Simulation summary

Compound	Space group	Theory	Result
GaIrNb₆	Pm3̄, no. 200	r2SCAN meta-GGA	shear modulus 92.7 GPa; Young's modulus 241 GPa; Poisson ratio 0.30; density 9.95 g/cm³; hydrostatic bulk modulus 203 GPa; universal anisotropy index 0.31
Ru₃Y₃Ce	R3m, no. 160	r2SCAN meta-GGA	interband ε2 (0.5 eV) 57; interband ε2 (0.75 eV) 32; interband ε2 (1 eV) 34; interband ε2 (1.25 eV) 31; interband ε2 (1.5 eV) 26; interband ε2 (2 eV) 24
ScCuZn3	P21/m	r2SCAN meta-GGA	width of hyperbolic range 0.00 eV; mean interband ε2 from 800 to 2500 nm 48
Sn₄RuNiCa₂	Amm2, no. 38	r2SCAN meta-GGA	wavelength (dip in reflectance) 640 nm; reflectance (dip in reflectance) 44 %